* ZnIn₂SiN₄ (Pm, #6): HISS calculated minimum direct band gap 2.469 eV